Task: estimate the DFT-r2SCAN result for ferroelectric LiO3Ta.
Answer: high-frequency relative permittivity 4.63, ionic contribution to the dielectric constant 32.8, refr. index 2.15, refractive index anisotropy (Δn) 0.009, reflectivity below the band gap 0.133 and electronic contribution to the polarizability 6.87 Å³ per formula unit
In experiments on LiO3Ta (R3c), the electronic permittivity is 4.527 (single crystal, along c, 300 K, polarized infrared reflectivity), the refractive index is 2.175 (single crystal, at 589 nm) and the size of the birefringence is 0.002 (stoichiometric composition).

Task: estimate the DFT-HSE06 result for BaKPSe4 [Pnma].
Answer: high-frequency relative permittivity 4.41, refr. index 2.10, refractive index anisotropy (Δn) 0.131, reflectivity below the band gap 0.126 and electronic contribution to the polarizability 27.5 Å³ per formula unit

Q: What does r2SCAN and r2SCAN+rVV10 give for Cs3O4Sb [Pnma]?
A: The high-frequency relative permittivity is 2.88, the ionic contribution to the dielectric constant is 5.00, the refr. index is 1.70, the refractive index anisotropy (Δn) is 0.007, the reflectivity below the band gap is 0.067 and the electronic contribution to the polarizability is 18.2 Å³ per formula unit.

Task: estimate the DFT-HSE06 result for stillwellite-type BBaO5P.
Answer: high-frequency relative permittivity 2.69, refr. index 1.64, refractive index anisotropy (Δn) 0.031, reflectivity below the band gap 0.059 and electronic contribution to the polarizability 8.86 Å³ per formula unit

Q: What does r2SCAN+U and HSE06 give for Co3O8V2 [Cmc21]?
A: The high-frequency relative permittivity is 4.72, the ionic contribution to the dielectric constant is 5.58, the refr. index is 2.17, the refractive index anisotropy (Δn) is 0.038, the reflectivity below the band gap is 0.136 and the electronic contribution to the polarizability is 19.0 Å³ per formula unit.

Task: estimate the DFT-r2SCAN result for BiMg2GaO6 [R3].
Answer: high-frequency relative permittivity 4.60, ionic contribution to the dielectric constant 8.50, refr. index 2.14, refractive index anisotropy (Δn) 0.017, reflectivity below the band gap 0.132 and electronic contribution to the polarizability 14.2 Å³ per formula unit

Task: estimate the r2SCAN+U and HSE06 result for CaMn2P2 [I4/mmm].
Answer: high-frequency relative permittivity 10.6, ionic contribution to the dielectric constant 36.2, refr. index 3.25, refractive index anisotropy (Δn) 0.103, reflectivity below the band gap 0.281 and electronic contribution to the polarizability 17.8 Å³ per formula unit

Q: What does r2SCAN and HSE06 give for half-Heusler GdPtSb?
A: The high-frequency relative permittivity is 16.1, the ionic contribution to the dielectric constant is 1.27, the refr. index is 4.01, the refractive index anisotropy (Δn) is 0.000, the reflectivity below the band gap is 0.361 and the electronic contribution to the polarizability is 14.5 Å³ per formula unit.